DFT results

[r²SCAN] monoclinic Sr3Au2Ge2 (C2/m, no. 12): plasma frequency = 2.82 eV, rms Fermi velocity = 4.49 ×10⁵ m/s, resistivity times mean free path = 29.1 ×10⁻¹⁶ Ω m², lowest plasma frequency = 1.63 eV, highest plasma frequency = 3.83 eV, resistivity times mean free path along best axis = 15.9 ×10⁻¹⁶ Ω m²
[r²SCAN] rhombohedral CaCr6S8 (R-3, no. 148): states at the Fermi level per eV per atom of its element (Ca 3d) = 0.013, states at the Fermi level per eV per atom of its element (Cr 3d) = 0.16, states at the Fermi level per eV per atom of its element (S 3p) = 0.032
[r²SCAN+rVV10] monoclinic NaBaSbS3 (P2_1/c, no. 14): elastic constant (C11) = 66.2 GPa, elastic constant (C12) = 22.2 GPa, elastic constant (C13) = 18.7 GPa, elastic constant (C22) = 56.3 GPa, elastic constant (C23) = 26.2 GPa, elastic constant (C33) = 53.0 GPa
[r²SCAN] tetragonal Ni5CuZn4 (P4/mmm, no. 123): unscreened plasma energy of free electrons = 5.25 eV, least unscreened plasma energy over polarisations = 4.59 eV, lowest plasmon = 13.87 eV, plasmonic quality −ε1/ε2 at 633 nm = 0.51, sunlight absorbed by an opaque piece = 37 %, daylight through a 10 nm film = 33 %
[r²SCAN] rhombohedral potassium hexafluorophosphate (R-3, no. 148): nearest neighbours (P–F) = 1.62 Å, nearest neighbours (K–F) = 2.85 Å
[r²SCAN + SOC] Ba5Bi5O13 (C2): valence spin splitting = 91 meV, valence spin splitting coefficient α = 0.82 eV Å, conduction spin splitting = 110 meV, conduction spin splitting coefficient α = 1.0 eV Å
[r²SCAN] cubic ScTaFe2 (Fm-3m, no. 225): wavelength (dip in reflectance) = 570 nm, reflectance (dip in reflectance) = 51 %
[r²SCAN] monoclinic EuAlTaO5 (C2/c, no. 15): sizes of spin moments (with spin-orbit coupling, Eu) = 6.61 μB, net spin moment (with spin-orbit coupling) = 6.97 μB per formula unit
[r²SCAN] tetragonal Dy2Au2In (P4/mbm, no. 127): colour CIELAB (L*) = 76, colour CIELAB (a*) = 11, colour CIELAB (b*) = 3, colour CIELAB (C*) = 12
[HSE] triclinic C14H17N5O (P-1, no. 2): calculated band gap = 3.1 eV
[r²SCAN+rVV10] monoclinic CrMo2Se4S2 (Pc, no. 7): elastic constant (C46) = -4.0 GPa
[r²SCAN] rhombohedral Cs2PbGa3F12 (R-3m, no. 166): nearest neighbours (Ga–F) = 1.88 Å, nearest neighbours (Pb–F) = 2.56 Å, nearest neighbours (Cs–F) = 2.99 Å